Calculated properties

Task: estimate the EAM (force field) result for Ti2Ni2Al (P4/mbm).
Answer: cell volume per atom 15 Å^3/atom